Computed values

- a-InGaZnO4 cooled at a rate of 270 × 10¹² K/s, O atom (bonded to 2 Ga and 1 Zn at 1.84 to 2.02 Å), defect-free, quenched sample 5: LAK on r2SCAN geometries (remark: such values missed their lab check; a learned potential made the glass) C_Q(¹⁷O) 2.83 MHz